compound  space group  case  method  formation energy of the unrelaxed defect [eV]
trigonal TlPd2Se3  P-3m1, #164  neutral vacancy on the Tl sublattice (V_Tl), Tl-rich regime  r2SCAN  1.24